Calculated properties

## NiPt3Ta6 [Amm2, no. 38]
r2SCAN meta-GGA results
volume: 16.5 Å³/atom